Computed values

K4OI2 (I4/mmm), (100) surface, 10.7 Å slab | GGA-PBE | conduction band minimum below the vacuum level 1.83 eV